DFT results

Within GW (G0W0 from LDA), rutile titanium(IV) oxide is found to have a calculated bandgap of 3.2 eV. As measured, it has a band gap of 3.06 eV (rutile, direct). Within DFT (PBEsol), BaCaYBiO6 (F-43m) (fixed BaCaYNbO6 cell) is found to have a calculated Eg^dir of 2.638 eV.